{"formula": "NiPd₃Co₂", "sg": "P3m1", "xc": "PBEsol", "volume [Å³/atom]": 12.7}
{"formula": "Ra2LaOsO6", "sg": "Fm-3m", "case": "neutral Cu interstitial, 30-atom cell", "xc": "HSE06", "remark": "not the ground state", "computed energy separation between the highest filled and lowest empty states [eV]": 0.000, "total magnetization of the cell [μB]": 8, "max. atomic spin moment m_s [μB]": 1.630}
{"formula": "W₂VGeSi₅(010) surface", "sg": "Fmm2", "case": "13.6 Å film", "xc": "r²SCAN", "average nearest-neighbor distance [Å]": 2.532, "height difference between the highest and lowest nuclei in the film [Å]": 11.49, "minimum interatomic distance [Å]": 2.477}
{"formula": "Ba8AgAs5", "sg": "I-4", "case": "Ge substituting for As (site 1 of 2), 10% Ge", "xc": "PBEsol", "remark": "doubtful: differences from other cells or methods may come from unequal k-meshes, smearings or other settings", "max. atomic spin moment m_s [μB]": 0.436}
{"formula": "AlPd₄YMg₂", "sg": "R3̄m", "xc": "PET-OMAD-S (machine-learned potential)", "formation energy from the elements [eV per atom]": -0.79}
{"formula": "InNi₂U₂(100) surface", "sg": "P4/mbm", "case": "3.7 Å film", "xc": "LDA", "work function Φ [eV]": 3.80}
{"formula": "Sn3S4Se2", "case": "P substituting for Se in a sheet, 25% P", "xc": "SCAN", "remark": "doubtful", "work function Φ [eV]": 6.46}
{"formula": "MoBa₃O₆", "sg": "R3̄", "case": "niobium on the molybdenum site (site 2 of 2), 1 in 4", "xc": "HSE06", "computed maximum gap around the Fermi energy [eV]": 3.193, "computed energy separation between the highest filled and lowest empty states [eV]": 0.578, "total magnetization of the cell [μB]": 1, "max. atomic spin moment m_s [μB]": 0.145}
{"formula": "V5Ru2", "sg": "C2/m", "xc": "PET-OMAD-S (machine-learned potential)", "formation energy from the elements [eV per atom]": -0.31}
{"formula": "Sc₄CSb₂", "sg": "I4/mmm", "case": "bismuth on the antimony site, 1 in 10", "xc": "HISS", "electronic DOS in a window of about ±0.4 eV centered on the Fermi energy [states/eV per atom]": 0.633}
{"formula": "AlGa₃P₃Sb", "sg": "Amm2", "case": "tin on the aluminum site, 1 in 4", "xc": "HSE06", "computed maximum gap around the Fermi energy [eV]": 0.670, "computed energy separation between the highest filled and lowest empty states [eV]": 0.000}
{"formula": "cubic FeBaO₃", "xc": "HSE06", "electronic DOS in a window of about ±0.4 eV centered on the Fermi energy [states/eV per atom]": 0.083, "max. atomic spin moment m_s [μB]": 3.668}
{"formula": "Zn₄Cd₂MgS₇", "sg": "Cm", "case": "neutral sulfur vacancy defect (site 3 of 7), 28-atom cell, from the pure elements", "xc": "MACE-MPA-0 (machine-learned potential)", "defect formation energy [eV]": 2.89}
{"formula": "Ca2PdCuP2", "sg": "P-6m2", "case": "Zr substituting for Ca, 1 in 18", "xc": "PBEsol", "remark": "doubtful", "electronic DOS in a window of about ±0.4 eV centered on the Fermi energy [states/eV per atom]": 0.277}
{"formula": "Nb₄Pb₂Sr₃O₁₅", "sg": "P3m1", "xc": "mBEEF", "remark": "doubtful: it includes the strain energy of another functional's geometry", "formation energy from the elements [eV per atom]": -2.82}
{"formula": "ZnSc₂La", "sg": "P4/mmm", "case": "neutral lanthanum vacancy defect, 32-atom cell, from the pure elements", "xc": "MACE-MPA-0 (machine-learned potential)", "defect formation energy [eV]": 1.69}